formula	space group	system	theory	remark	result
H2O/Ru(0001)	-	-	rev-vdW-DF2	this method missed its lab check	adsorption energy (negative if bound) -0.61 eV
cobalt disilicide	Fm-3m, cubic	substrate-free layer, 1.24 nm thick, parallel to the (100) plane, 9 atomic layers thick, Si-terminated top and bottom, top side covered with 7.1 ordered Cl adatoms per nm², current in the [001] direction at 300 K	PBEsol on rescaled r2SCAN geometries	not checked against measurements	ballistic conductance per width 12.5 G₀/nm; ballistic conductance per cross-sectional area 0.779 ×10¹⁵ S/m²; ratio to the bulk's ballistic conductance per area 0.966; ratio to the bulk's conductivity (at the same constant relaxation time) 0.741; ratio to the clean film's ballistic conductance (along the same crystal direction) 0.839
gaseous bis(cyclopentadienyl)strontium (SrCp2)	-	C atom (bonded to H, 2 C and Sr; one of 10 alike), isolated gas-phase molecule	r2SCAN on r2SCAN+rVV10 geometries	-	Bader charge of C (ground state) -0.26 e; Bader charge of C (with the core hole, counting its charge) -1.27 e; range of the initial-state C 1s shifts over the like atoms (highest less lowest) 0.06 eV
TiNiSi-type ScRuSi	-	(101) single crystal, in-plane transport perpendicular to [010], fully diffuse surface scattering (p = 0)	r2SCAN + a Boltzmann size-effect model	not checked against measurements; its bulk resistivity comes from a calculation that missed its lab check	thin-film resistivity at 295 K (5 nm thick) 118 μΩ cm; thin-film resistivity at 295 K (10 nm thick) 108 μΩ cm; thin-film resistivity at 295 K (20 nm thick) 104 μΩ cm
D019 Al3Y	P6_3/mmc, hexagonal	at the r2SCAN equilibrium geometry	PBEsol	-	ballistic conductance per area (across the (0001) plane) 0.566 ×10¹⁵ S/m²; ballistic conductance per area (across the (10-10) plane) 0.308 ×10¹⁵ S/m²; ballistic conductance per area (across the (11-20) plane) 0.316 ×10¹⁵ S/m²; ballistic conductance per area (across the (10-11) plane) 0.485 ×10¹⁵ S/m²
H-free amorphous silicon oxycarbide with 9 at.% C (Si42C10O64 model)	-	one Xe atom	transition-state theory on PBE0-D3(BJ) on r2SCAN+rVV10 geometries	not checked against measurements; the glass is a bond-switching model; may hold only below about 10^3 Pa; uncertain by an order of magnitude or more; a real film may be far more permeable; in some cells the top is approximate, as no saddle converged	log10 of the permeability in mol/(m s Pa) (dilute gas, 25 °C, median over 5 cells) -46.7
gas-phase reaction HfH(OMe)3 → HfH(OMe)2 + OMe	-	-	ωB97M(2)//PBE0-D3(BJ)	not checked against measurements	bond dissociation enthalpy at 298 K 521.5 kJ/mol
amorphous SiO2 with an OH coverage of 4.1 nm⁻²	-	etch step (*O)3Si(OH) + HF(g) + NH3(g) → (*O)3SiF + H2O(g) + NH3(g) (HF replacing OH, with NH3 as the proton's relay), one Si at the site coordinated before the step to O at 1.59, 1.61, 1.64 and 1.65 Å, 1.45 nm² simulation cell	RPBE//r2SCAN+rVV10	not checked against measurements; one patch of a glass that a learned potential made; one site of one small amorphous model; the surface is metastable, as it has a lower form	co-adsorption energy of both molecules before reaction (negative if bound) -1.20 eV; reaction energy (from the separated reactants to the separated products) -0.38 eV; reaction energy (from the separated reactants to the adsorbed products, before desorption) -0.80 eV; desorption energy of both gaseous products 0.42 eV